Crystal; Space group; Case; Functional; Computed energy gap at the surface [eV]
NiPdO₃; R3̄; (0001) surface, Ni-terminated, with 3 O beneath; r2SCAN+U; 1.71
MnMo₂F₁₂; P1̄; (0 1 1) surface, F-terminated, with F and F beneath; r2SCAN+U+rVV10; 1.16
BaYAgSe₃; P2₁/m; (1 0 0) surface, Ag-terminated, with Se beneath; r2SCAN+rVV10; 1.21
K₂RuCl₆; C2/m; (1 1 1̄) surface, KCl₂-terminated, with Cl beneath; r2SCAN+rVV10; 0.38
CuRhSnS4; Imma; (011) surface, ending in half a plane of Sn over Cu; r²SCAN; 0.00
B3 ZnO; -; (1 1 0) surface, ZnO-terminated, with ZnO beneath; r²SCAN; 1.13
MgHfN₂; R3̄m; (101̄4) surface, MgHfN₂-terminated, with MgHfN₂ beneath; r²SCAN; 1.58
SrFe₃(PO₄)₃; Imma; (0 1 0) surface, terminated by half a layer of O, with half a layer of SrPO₂, half a layer of O and FeO₂ beneath; r2SCAN+U; 0.78